## Fr2AcAgCl6 (Fm-3m)
r2SCAN+rVV10 results
ΔEf: -2.20 eV/atom

## orthorhombic BiBa₂Sb₂ (Immm)
r2SCAN+rVV10 results
ΔEf: -1.02 eV/atom

## orthorhombic Al₃Ti₂Sc (Imma)
DFT (r2SCAN) results
ΔEf: -0.43 eV/atom

## tetragonal ZnCo₂Ge (P4/mmm)
DFT (r2SCAN) results
ΔEf: 0.00 eV/atom